Calculated properties

With r2SCAN+rVV10//rev-vdW-DF2, we obtain for the reaction SiH2CH3* → SiHCH3* + H* on W(110) (remark: the same calculation in rev-vdW-DF2 missed its lab check) an activation barrier from the adsorbed reactant of 0.04 eV.

With PBEsol + Kubo-Greenwood, we obtain for randomly placed Al atoms on Ti sites in TiN (Fm-3m) (12.0 per 100 lattice sites, or 24% of the Ti sites, atoms at rest, averaged over directions) (remark: not checked against measurements) a residual resistivity of 64.9 μΩ cm and a residual resistivity per defect concentration of 5.4 μΩ cm per % of sites.

With PBEsol on r2SCAN geometries, we obtain for the γ-line for a rigid shift of 1/2[1-10] on the (111) plane of gallium antimonide (F-43m) (shuffle-type slip, both in-plane axes elongated by 2%) (remark: not checked against measurements) a unstable stacking fault energy (also relaxed sideways) of 823 mJ/m².

With rev-vdW-DF2//r2SCAN+rVV10, we obtain for Si2Cl6 adsorbed on α-quartz SiO2(0001) with 9.7 geminal silanols per nm² (coverage 0.70 per nm², intact) (remark: the same calculation in r2SCAN+rVV10 missed its lab check) an adsorption energy (negative if bound) of -0.43 eV.

Calculations on the dissociation of adsorbed Al(CH3)ClF into adsorbed Al(CH3)Cl and F on the Al/Rh-terminated RhAl(110) surface with optB88-vdW//rev-vdW-DF2 (remark: the same calculation in rev-vdW-DF2 missed its lab check) yield an activation barrier from the adsorbed reactant of 0.74 eV and an energy of the transition state relative to the gas-phase reactant of -1.19 eV.

With LC-ωPBE-D3(BJ)/SMD//B3LYP-D4, we obtain for the aqueous cleavage of the Si-C bond of Si(OH)3-CH2Cl (a cluster model of a low-k film, as made or after a plasma) by acid hydrolysis with H3O⁺ (direct reaction in 1 M etchant without forming an adduct, 3 extra explicit solvent waters) (remark: this method missed its lab check; probably too high, as the hydronium must stay beside the bond) a Gibbs energy of the reactant complex relative to the separated reactants (25 °C) of 30.5 kJ/mol, a Gibbs energy of the transition state relative to the separated reactants (Si-O forms, Si-C breaks and 2 H transfers, 25 °C) of 201.0 kJ/mol and a Gibbs energy of the product complex relative to the separated reactants (25 °C) of -45.1 kJ/mol.

With PBEsol, we obtain for one adsorbed W atom on an Mo(100) substrate (remark: probably depends on the cell's size) an energy change on exchange with a surface atom of -0.233 eV.

With PBEsol on r2SCAN geometries, we obtain for the point defect Mn_Cu in copper dialuminide (I4/mcm) (element-rich limits at μi = μi(pure element) or where a vacancy formation energy reaches zero, other compounds neglected) (remark: not checked against measurements) a solution energy (Cu-rich, Mn from bulk Mn) of 0.39 eV and a solution energy (Al-rich, Mn from bulk Mn) of -0.13 eV.

With rev-vdW-DF2 on r2SCAN+rVV10 geometries, we obtain for the reaction Si-Si + HF → Si-F + H-Si of one molecule with one Si-Si bond in SiOₓ glass (x = 1.75, simulated as Si40O70) (one scissile bond of 2.29 Å chosen for a low-energy transition state, 3 O and 1 Si around the attacked Si, 3 O and 1 Si around the leaving Si at 100°, 109° and 120° to the scissile bond) (remark: the same calculation in r2SCAN+rVV10 missed its lab check on reaction energies; the glass is a bond-switching model) a reaction energy (from the free gas and the empty glass, negative if favourable) of -0.87 eV.

Calculations on gaseous Al(OMe)3 (name: trimethoxoaluminium) with ωB97M-V//ωB97X-D3(BJ) yield a change in the cation's energy on relaxing from the neutral's geometry (the cation is rearranged) of -1.28 eV.

Calculations on the gas-phase dissociative ionization e⁻ + SiHF2Br → SiF2Br + H⁺ + 2 e⁻ with r2SCAN-D4//ωB97X-D3(BJ) (remark: not checked against measurements) yield a thermochemical threshold energy at 0 K of 17.45 eV.

Calculations on the product complex of the gas-phase ligand exchange Pt(MeCp)(CH3)3 + AlCl3 → Pt(MeCp)(CH3)2Cl + Al(CH3)Cl2 (singlet) with r2SCAN-D4//ωB97X-D3(BJ) (remark: not checked against measurements) yield an enthalpy at 298 K relative to the separated reactants of -58.6 kJ/mol.